DFT results

crystal & symmetry & case & functional & remark & result \\
\hline
Mn5Fe & P1 & - & OFR2 & - & density of states within about 0.4 eV of the Fermi level 1.316 states/eV per atom \\
platinum palladium telluride Pt₂PdTe₆ & #162 & - & r2SCAN+D3(BJ) & - & energy of formation -0.40 eV/atom \\
calcium copper oxide CaCu₂O₃ & #59 & Ga_Cu center, 1 in 16 & SOGGA & doubtful: it includes the strain energy of another functional's geometry & substitution energy -2.20 eV \\
Mg2CdZnS4 & Cm & (010) surface, 8.0 Å film & r²SCAN & - & surface energy 0.53 J/m2 \\
IrPTe & #14 & (0 0 1)-oriented surface, 6.0 Å film & GGA-PBEsol & - & computed band gap 0.00 eV \\
sodium cobalt nickel oxide NaCoNi₂O₆ & #12 & (0 1 0)-oriented surface, 12.5 Å film & r2SCAN+rVV10 & - & net moment 0.13 μB/atom \\
intermetallic Pd₂AuZn & #225 & (1 1 0)-oriented surface, 11.0 Å film & WC & doubtful: it includes the strain energy of another functional's geometry & surface energy 1.55 J/m2 \\
ordered Mg₀.₂₅Cd₀.₅Zn₀.₂₅S & #160 & - & DD-RSH-CAM & - & computed widest gap near the Fermi level 3.202 eV; computed gap between filled and empty levels 3.202 eV \\
intermetallic NbW₆ & #12 & - & GGA-PBEsol & - & computed band gap 0.00 eV \\
Ga4NP2As & Pm & neutral As-on-P antisite (site 2 of 2), 32-atom cell, from the pure elements & GGA-PBEsol & doubtful: it includes the strain energy of another functional's geometry & defect formation energy 0.45 eV \\
rocksalt InAs & - & Si_As center, 3.7% Si & r²SCAN & - & density of states within about 0.4 eV of the Fermi level 0.501 states/eV per atom \\
Ga₄AlN₂As₃ & #160 & neutral Va_N center (next to 4 Ga), 30-atom cell & r2SCAN+D3(BJ) & - & density of states within about 0.4 eV of the Fermi level 0.185 states/eV per atom \\